compound  space group  system  functional  remark  result
Cs2LiAsO4  Cmc21  -  r2SCAN meta-GGA  -  electronic permittivity 2.75; lowest optical vibration at Γ 44 cm⁻¹; highest vibration at Γ, with the longitudinal shift 853 cm⁻¹
Br10 Cd1 F40 Rb8  I422  -  HSE06 hybrid DFT  -  calculated band gap 4.6 eV
Ba1 F5 Ni1  C2/m  -  r2SCAN+U  -  largest atomic moment 0.91 μB; magnetisation 0.00 T; lead of parallel spins over the best other order -61 meV per magnetic atom
K2 O3 Pt1  C2/m  -  r2SCAN meta-GGA  -  energy of formation -1.1 eV per atom
NaAgO  I4/mmm  -  HSE06 hybrid DFT  -  calculated band gap 2.4 eV
RbPb(CO3)F  P-6m2  -  r2SCAN, static, by perturbation theory  -  powder-averaged static d 5.11 pm/V; largest static d for like polarisations 7.40 pm/V
trisodium niobate (Na3NbO4)  Pmn2_1  -  r2SCAN meta-GGA  -  bulk modulus 45 GPa
As1 Co2 Sb1  P-6m2  -  r2SCAN meta-GGA  -  Fermi velocity 5.32 10⁵ m/s
SrPd2In2  P4/nmm  -  DFT (PBEsol)  -  energy of formation -0.6 eV per atom
As3 Ba2 I1 P4  P2_1/m  temperature: 300  Boltzmann equation in PET-MAD, on a structure that the potential relaxed and DFT didn't  -  share of the lattice thermal conductivity that is tunnelling between modes at 300 K by the Boltzmann equation in a learned potential 13 %; share of the heat-carrying phonons' scattering that is by four-phonon collisions at 300 K by the Boltzmann equation in a learned potential 14 %; free path beyond which half of the heat is carried at 300 K by the Boltzmann equation in a learned potential 10.6 nm
As1 Br1 K6 O1  F-43m  -  vdW-DF-cx  -  density 2.36 g/cm³; energy above competing phases 46 meV/atom
K1 S2 Sb1  C2/c  -  HSE06 hybrid DFT  -  volume 30 Å³ per atom
Au1 Cu5 I6  C222  -  optB86b-vdW  -  net moment 0.0 μB per atom
K2 Li2 Te4 Zr1  C2/m  -  r2SCAN meta-GGA  -  volume 30 Å³ per atom
Co1 Cu1 O2  C2/m  -  r2SCAN+U  -  density 6.47 g/cm³
NaPaPt4  F-43m  -  r2SCAN meta-GGA  -  net moment 0.0 μB per atom
Bi2 O5 Rb2  Pbam  -  r2SCAN meta-GGA  -  density 6.66 g/cm³; energy above competing phases 65 meV/atom; cohesive energy 3.54 eV/atom; states at Fermi level 0.17 per eV per atom
Ag1 Ca1 Sb1  P-62m  -  r2SCAN meta-GGA  -  net moment 0.0 μB per atom
B1 Pt2 Sr1  P6_222  -  r2SCAN meta-GGA  -  density 11.64 g/cm³; energy above competing phases 42 meV/atom; cohesive energy 5.62 eV/atom; states at Fermi level 0.48 per eV per atom
Cu1 P5 Sn3 Zn1  C2  -  HSE06 hybrid DFT  -  calculated least direct gap 0.99 eV; calculated band gap with spin-orbit coupling 0.98 eV
Rh2 Si2 Y1  I4/mmm  -  r2SCAN meta-GGA  -  spin polarisation of the current, negative for the minority spin 0.0 %
I2 Pb2 Te1  P-3m1  carriers: electrons  full matrix elements in PBEsol, on HSE06's bands  -  electron mobility from full matrix elements 220 cm²/(V s)
Co1 F4 Li2  Cmmm  -  r2SCAN+U  the magnetic order is undecided  largest atomic moment 2.62 μB; magnetisation 0.48 T; lead of parallel spins over the best other order 0.0 meV per magnetic atom
La1 Li1 S4 Sn1  Ama2  -  HSE06 hybrid DFT  -  calculated band gap 3.5 eV